Computed values

triclinic VHgO3 (space group P-1, no. 2), carriers: holes | HSE06 with spin-orbit coupling where it matters, averaged at 300 K, over all directions | mean hole mass in HSE06: 0.96 mₑ
rhombohedral Zn12Cu3Mg2Sr2 (space group R-3m, no. 166) | r2SCAN meta-GGA | formation energy: -0.20 eV/atom
monoclinic VO5S (space group P21/c, no. 14) | r2SCAN meta-GGA | shear modulus: 53 GPa | Young's modulus: 119 GPa
tetragonal ZnRu2As2 (space group P-4c2, no. 116), (1 1 2) face | r2SCAN meta-GGA | surface energy: 1.44 J/m2
BiInS2 (space group P-3m1) | optB86b-vdW | theoretical band gap: 0.00 eV
cubic Rb2Ge2O3 (space group I213, no. 199) | r2SCAN+rVV10 | net magnetic moment: 0.00 μB/atom
CsCdBr2Cl (space group P4/mmm), (211) surface | r2SCAN meta-GGA | surface energy: 0.19 J/m2
orthorhombic Na2S3 (space group Cmc21, no. 36) | DD-r2SCANH | excess of the least direct gap over the band gap by DD-r2SCANH: 0.11 eV
Ga9Sb13 (space group Amm2) | r2SCAN+rVV10 | volume: 30.0 Å³/atom
tetragonal VS2 (space group I4/m, no. 87) | r2SCAN meta-GGA | density: 3.17 g/cm³ | cohesive energy: 4.50 eV/atom | states at Fermi level: 0.409 per eV per atom
L12 Pd3Mn (space group Pm-3m, no. 221) | r2SCAN meta-GGA (remark: the magnetic order is undecided) | net magnetic moment: 0.00 μB/atom
9R-BaSiO3 | HSE06 hybrid DFT | theoretical least direct gap: 5.59 eV | theoretical band gap with spin-orbit coupling: 5.32 eV